1. 1st TS of In-O scission in In2O3 wet etching (etchant HBr, water solvent, cluster model In(OH)2(H2O)-OIn(OH)2(H2O)), 3 further explicit waters, etchant at 1 mol/L, its parts already together, a path on which the metal first binds the new group; at this point: In-Br forms: ωB97M-V/SMD//B3LYP-D4 Wiberg index of the developing In···Br bond 0.24